According to hybrid DFT (HSE06), the (100) surface of NiAg2Cu4 (I4mm) (4.1 Å film) has a calculated band gap of 0.00 eV.
According to hybrid DFT (HSE06), NiTeS2 (R-3m, no. 166) has a calculated band gap of 0.00 eV.
At the HISS level, the (10-11) surface of HfCo2P2 (P-3m1) (13.9 Å film) shows a calculated band gap of 0.00 eV.
At the DFT (r2SCAN) level, a (110) slab of BaAg3Sb2 (C2/m, no. 12) (13.2 Å film) shows a calculated band gap of 0.00 eV.